Q: What does r²SCAN give for Cs2PtU3O12 (R-3m)?
A: The r2SCAN Eg w/o SOC is 1.49 eV.

Task: estimate the r2SCAN+rVV10 shifted to the HSE06 gap result for C8H5F3N2O (P-1).
Answer: theoretical blueshift of the absorption onset from the bandgap 0.07 eV, lowest photon energy with direct absorption coefficient α_dir ≥ 10 μm⁻¹ 3.48 eV, α_dir(589 nm) 0.00 per μm and ideal solar cell efficiency for a 0.5 μm thick absorber with direct absorption only 1.5 %

Task: estimate the r2SCAN shifted to the HSE06 gap result for CeAlH6 (R-3m).
Answer: lowest photon energy with direct absorption coefficient α_dir ≥ 1 μm⁻¹ 3.25 eV, lowest photon energy with direct absorption coefficient α_dir ≥ 10 μm⁻¹ 5.34 eV and α_dir(589 nm) 0.00 per μm

Task: estimate the r²SCAN result for TaV2B6 (P6/mmm).
Answer: CIELAB lightness L* 80, a* coordinate in CIELAB color space 2, color parameter b* 14 and chroma C* 14